Computed values

According to HSE06 hybrid DFT, antimony on the tellurium site (Sb_Te) in zinc telluride (ZnTe) (charge state -1) has a distance from Sb to Zn (the 4 nearest Zn) of 2.56 Å and a stretching force constant between Sb and Zn (the 4 nearest Zn) of 5.9 eV/Å².